Calculated properties

crystal; system; theory; remark; initial-state O 1s binding-energy shift (relative to its element's mean in the defect-free film) [eV]; initial-state O 1s binding-energy shift (relative to the same atom without the defect) [eV]
InGaZnO4 (amorphous, quench rate = 3 K/ps); "O atom (bonded to 2 In and 1 Zn; 2.50 Å from the defect) at an O vacancy (charge 0; the missing O was bonded to 2 In, 1 Ga and 1 Zn; nearest metals Ga at 1.5 Å, Zn at 1.8 Å, In at 2.0 Å, In at 2.5 Å and Zn at 3.3 Å)"; r2SCAN; "not checked against measurements; a learned potential made the glass; with the core hole its sign may differ"; -0.10; 0.14